Calculated properties

r2SCAN meta-GGA run on Cr2Rh3 in I4/mmm finished: calculated band gap Eg = 0.00 eV
rVV10 run on Ag2MoBr6 (silver molybdenum bromide) in R-3 finished: calculated band gap Eg = 0.00 eV
DFT (PBEsol) run on Mg3YCu3 in P63/m, (0001) surface, 6.5 Å film finished: calculated band gap Eg = 0.00 eV
HSE06 hybrid DFT run on intermetallic AuNiBi2(10-10) in P-3m1, 3.8 Å thick film finished: calculated band gap Eg = 0.00 eV
HSE06 hybrid DFT run on As2GaIn2Sb in I-4m2 finished: calculated band gap Eg = 0.24 eV
HSE06 hybrid DFT run on intermetallic ScAgGa(1 0 0) in Immm, 4.5 Å thick film finished: calculated band gap Eg = 0.00 eV
r2SCAN+rVV10 run on Fe8Ga in I4/mmm finished: calculated band gap Eg = 0.00 eV
DFT (PBEsol) run on alpha-HgNa(0 0 1), 10.3 Å thick film finished: calculated band gap Eg = 0.00 eV